Computed values

Task: estimate the PBEsol result for O8Si3Zr (P-4m2, tetragonal) (-1.5% biaxial strain in the (001) plane).
Answer: cell volume per atom 19.8 Å³/atom

Task: estimate the TPSS result for HfTiS4 (Cmmm) (remark: doubtful: it includes the strain energy of another functional's geometry).
Answer: E_f -1.33 eV atom⁻¹

Task: estimate the MACE-MPA-0 (machine-learned potential) result for ordered Ti0.5Hf0.5C (P4/mmm, tetragonal).
Answer: Voigt–Reuss–Hill shear modulus 191.0 GPa, isotropic Young's modulus in the Voigt–Reuss–Hill (VRH) scheme 454.7 GPa, elastic stiffness coefficient c11 498.3 GPa, elastic stiffness coefficient c12 147.0 GPa, elastic stiffness coefficient c13 94.38 GPa and elastic stiffness coefficient c33 535.6 GPa

Q: What does r2SCAN+SOC give for a 2D slab of IrO2 (iridium dioxide) (+0.5% biaxial strain in its plane)?
A: The density of states within about 0.2 eV of the Fermi energy is 0.932 states/eV per atom, the elastic strain energy is 0.819 meV per atom and the avg. in-plane σ2D (tension > 0) is 1.030 N/m.

Task: estimate the PBE result for the hafnium iron tin germanide HfFe5Sn2Ge2 (Cm, monoclinic) (+3% biaxial strain in the (100) plane).
Answer: distance from Ge to its farthest first-shell neighbor 3.119 Å and out-of-plane strain ε⊥ for the (100) orientation -1.950 %

Task: estimate the LDA (VWN) result for In (indium metal) (Im-3m, cubic) (remark: doubtful: it includes the strain energy of another functional's geometry).
Answer: total energy with respect to the Pm-3m structure -60.72 meV per atom

Task: estimate the WC result for Ge2HfO8Zr (I-4m2, tetragonal) (remark: doubtful: it includes the strain energy of another functional's geometry).
Answer: E_f -2.63 eV atom⁻¹

Task: estimate the PBE result for MnZnTe2 (Cm).
Answer: minimum distance from Zn to its nearest neighbors 2.672 Å and distance from Zn to its farthest first-shell neighbor 2.682 Å

Q: What does PBE give for InGa3P4 (R3m) (-1.2% uniaxial strain along [1-100])?
A: The calculated direct gap Eg,dir is 0.845 eV.

Task: estimate the revPBE result for ordered Sc0.75In0.25N (C2/m, monoclinic) (-1.5% biaxial strain in the (001) plane, other dimensions held).
Answer: hole effective mass (harmonic mean over directions) 0.609 m₀

Task: estimate the PET-OMAD-S (machine-learned potential) result for the Ru-Rh-Ga compound RuRhGa2 (Fm-3m, cubic).
Answer: Voigt–Reuss–Hill shear modulus 94.11 GPa, isotropic Young's modulus in the Voigt–Reuss–Hill (VRH) scheme 244.4 GPa, elastic stiffness coefficient c11 321.6 GPa, elastic stiffness coefficient c12 142.8 GPa, elastic stiffness coefficient c44 97.38 GPa and isotropic Poisson ratio (VRH) 0.299

Q: What does PBE give for hexagonal GaInO3 (-1.5% uniaxial strain along [0001])?
A: The hole effective mass (harmonic mean over directions) is 1.549 m₀, the elastic strain energy is 1.538 meV per atom and the axial stress under uniaxial loading (tensile positive) is -2.695 GPa.

Q: What does PBE+D3(BJ) give for MoSe2Te2W (P3m1, trigonal) (-1% biaxial strain in the (0001) plane)?
A: The out-of-plane strain ε⊥ for the (0001) orientation is 0.419 %.

Q: What does PBE give for GeSiO3 (Amm2)?
A: The cell volume per atom is 12.2 Å³/atom.

Q: What does PET-MAD-S 1.6 (machine-learned potential) give for AgAsClIn (P3m1, trigonal) (-1% biaxial strain in the (0001) plane)?
A: The elastic strain energy is 1.352 meV per atom and the avg. in-plane stress (+ = tension) is -0.779 GPa.

Task: estimate the PBEsol result for the Mn-Fe compound Mn3Fe5 (Cmm2, orthorhombic) (at 9 GPa).
Answer: lattice parameter a 2.735 Å, b-axis length 3.868 Å, unit cell dimension c 15.64 Å, ρ_calc 8.913 g cm⁻³, mean nearest-neighbor separation 2.363 Å and minimum distance from Fe to its nearest neighbors 2.368 Å

Task: estimate the SevenNet-l3i5 (machine-learned potential) result for the potassium iron bromide KFeBr4 (P4/mmm, tetragonal).
Answer: E_f -0.82 eV atom⁻¹

Q: What does AM05 give for BiSeTeTl (C2/m, monoclinic)?
A: The E_f is -0.38 eV atom⁻¹.

Q: What does LDA+SOC give for HfSi (hafnium monosilicide) (Cmmm, orthorhombic)?
A: The calculated bandgap energy is 0.00 eV.

Task: estimate the PBE result for the Mn-Fe-Pt-Ni compound MnFePtNi (Pmmm, orthorhombic).
Answer: density of states within about 0.2 eV of the Fermi energy 1.078 states/eV per atom, average Fermi velocity 2.930 10⁵ m/s, spin polarisation in the vicinity of the Fermi level -42.05 % and maximum site-projected spin moment 3.235 μB

Q: What does PET-MAD-S 1.6 (machine-learned potential) give for HfTi2Nb2N5 (R-3m)?
A: The softest optical mode frequency at q = 0 (negative if unstable) is 90.58 1/cm.

Q: What does PBEsol give for the potassium thallium chloride KTlCl2 (P-3m1, trigonal)?
A: The bulk modulus is 21 GPa.

Q: What does LDA give for ordered In0.4Ga0.6N (C2, monoclinic) (-1% uniaxial strain along [010])?
A: The conduction-band effective mass is 0.08 m₀.

Task: estimate the PBEsol result for RhTe (P63/mmc).
Answer: softest optical mode frequency at q = 0 (negative if unstable) 80.09 1/cm

Q: What does rSCAN give for the zirconium tungsten tin sulfide ZrWSn2S4 (P-6m2, hexagonal)?
A: The density of states within about 0.2 eV of the Fermi energy is 0.298 states/eV per atom.

Task: estimate the r2SCAN result for a 2D slab of InS (indium(II) sulfide).
Answer: VBM depth below vacuum 6.63 eV

Task: estimate the PET-OMAD-S (machine-learned potential) result for the indium gallium germanide In10GaGe (C2, monoclinic).
Answer: E_f 0.06 eV atom⁻¹

Q: What does PBEsol give for CuAu-ordered GaP0.5As0.5 (+1% uniaxial strain along [001], other dimensions held)?
A: The mean nearest-neighbor separation is 2.395 Å, the minimum distance from Ga to its nearest neighbors is 2.381 Å and the distance from Ga to its farthest first-shell neighbor is 2.440 Å.

Q: What does LDA give for the potassium sodium manganese chloride K3NaMnCl6 (R-3c, rhombohedral) (spins ferromagnetic)?
A: The net spin moment is 0.45 μB/atom.

Q: What does r2SCAN give for CsRbAgAuCl6 (F-43m)?
A: The E_f is -1.25 eV atom⁻¹.

Q: What does r2SCAN give for alpha-quartz germanium oxide (remark: doubtful: it includes the strain energy of another functional's geometry)?
A: The E_f is -1.75 eV atom⁻¹.
In experiments on it, the formation enthalpy is -131.7 kcal/mol, or -1.904 eV/atom (quartz type).

Task: estimate the r2SCAN+rVV10 result for C3Si2 (R3m, rhombohedral).
Answer: lattice parameter a 2.776 Å, unit cell dimension c 44.62 Å, ρ_calc 3.085 g cm⁻³, mean nearest-neighbor separation 1.733 Å, minimum distance from Si to its nearest neighbors 1.772 Å and distance from Si to its farthest first-shell neighbor 2.365 Å